First-principles data

| crystal | space group | functional | formation enthalpy [eV per atom] |
|---|---|---|---|
| Be3 Cd3 S2 Se4 | P3m1, No. 156 | PET-OMat-S (machine-learned potential) | -0.6 |